Computed values

CdMn7O12 [Im-3, cubic]; r2SCAN+U (remark: without LO-TO splitting); ω_max(Γ) 593 1/cm
Ni2AlSi [P6_3/mmc, hexagonal]; r²SCAN; ħΩ_p 5.9 eV; rms Fermi velocity 0.78 ×10⁶ m/s; total DOS at the Fermi level (both spins) 0.26 per eV per atom; EPC constant λ 0.18; electron–phonon transport coupling constant λtr 0.18; phonon energy at which the cumulative transport electron-phonon coupling reaches half its total 25 meV
LaBiO4 [P2_1/c, monoclinic], at 300 K; r²SCAN; frequency at 50% cumulative lattice thermal conductivity 49 1/cm; frequency at 90% cumulative lattice thermal conductivity 123 1/cm
Ge7Si9 [Pm]; HSE06+SOC; intrinsic Seebeck coefficient along the direction of highest electrical conductivity at 600 K 131 μV/K; intrinsic Seebeck coefficient along the direction of highest electrical conductivity at 900 K 74 μV/K; intrinsic Seebeck coefficient along the second most conductive axis at 600 K -105 μV/K; intrinsic Seebeck coefficient along the second most conductive axis at 900 K -39 μV/K; Seebeck coefficient S of the undoped material at 600 K along the principal axis of lowest conductivity -163 μV/K; Seebeck coefficient S of the undoped material at 900 K along the principal axis of lowest conductivity -82 μV/K